Calculated properties

rhombohedral AcThP2 in R-3m, rhombohedral by r2SCAN meta-GGA => r2SCAN resistivity of a square wire of width 8 nm at 300 K 42.0 micro-ohm cm
monoclinic NaAsSe2 in Cc, monoclinic by r2SCAN meta-GGA (remark: without LO-TO splitting) => maximum zone-center phonon frequency (no LO-TO splitting) 285 cm⁻¹
ThTe in P-6m2 by DFT (PBEsol) => electron-phonon resistivity at 300 K 39.2 micro-ohm cm
orthorhombic RbLiBr2 in Cmcm, orthorhombic by r2SCAN meta-GGA => mass density 3.31 g/cm^3, energy above the convex hull of competing phases -1 meV atom⁻¹, E_coh 3.12 eV atom⁻¹
tetragonal Os2Au3GaAl2 in P4/mmm, tetragonal by DFT (PBEsol) => net magnetization 0.00 Bohr magnetons per atom
orthorhombic Rb2Au3 in Immm, orthorhombic by r2SCAN+rVV10 => formation energy per atom -0.29 eV atom⁻¹
rhombohedral LiHf3N4 in R-3m, rhombohedral by r2SCAN meta-GGA => mass density 10.76 g/cm^3, energy above the convex hull of competing phases 80 meV atom⁻¹, E_coh 6.72 eV atom⁻¹, electronic DOS g(EF) 0.14 per eV per atom
monoclinic Sr4NiAu in P21/c, monoclinic by r2SCAN, from the optical spectrum => Drude plasma frequency 2.20 eV
CaY2Sn2 in P4/mbm, wavelength: 300, thickness: 10 by PBE, from the optical spectrum => Drude plasma frequency 1.98 eV
orthorhombic Pa3Co4Ni2Ga5 in Immm, orthorhombic by r2SCAN meta-GGA => energy above the convex hull of competing phases 142 meV atom⁻¹, electronic DOS g(EF) 0.73 per eV per atom
rhombohedral Ba2BiTaO6 in R-3, rhombohedral by r2SCAN meta-GGA => highest hole effective mass in any crystal direction 0.53 mₑ, vertical energy spacing from the valence band edge to the next band below 1.90 eV, closest approach in energy of the next band to the lowest conduction band in the vicinity of the CBM 0.36 eV, smallest energy separation to the next band among states near the valence band maximum 1.47 eV
perovskite-type RbTaO3 by r2SCAN meta-GGA => effective electron mass mn* in the direction of lowest mass 0.462 mₑ, effective electron mass mn* in the direction of largest mass 0.462 mₑ, electron density-of-states effective mass 1.775 mₑ, interband spacing to the next-higher band at the electron band edge 0.00 eV, effective hole mass mh* along the direction of smallest mass 2.099 mₑ, highest hole effective mass in any crystal direction 2.099 mₑ